Computed values

1. Al3MgNi2 (space group P4/mmm, No. 123): r²SCAN Ni–Al nearest-neighbor distance 2.47 Å, minimum Mg–Mg interatomic distance 2.85 Å
2. NbVW (space group P4/nmm): r²SCAN density of states at the Fermi energy including spin-orbit interaction 1.08 per eV per atom, spin-orbit-corrected cohesive energy E_coh 6.19 eV atom⁻¹
3. CuMnNNi2 (space group P4/mmm, No. 123): r²SCAN volume-specific absorption cross-section σ_abs/V of a small sphere in H₂O (400–700 nm) 17 μm²/μm³, volume-specific absorption cross-section σ_abs/V of a small sphere in H₂O (700–1350 nm) 6.1 μm²/μm³
4. AgAlAu2 (space group P4/mmm, No. 123): r²SCAN real permittivity ε′ at 633 nm -25, imaginary part of the dielectric function at 633 nm 19